First-principles data

| Formula | Case | Theory | Average dynamical charge of Te, Born (transverse) [e] | Average dynamical charge of Hf, Born (transverse) [e] | Average dynamical charge of O, Born (transverse) [e] |
|---|---|---|---|---|---|
| Te-doped m-HfO2 (P21/c), 3.12 cat% Te | stress-free, one quasi-random Hf31TeO64 cell | r2SCAN+rVV10 | 5.48 | 5.15 | -2.58 |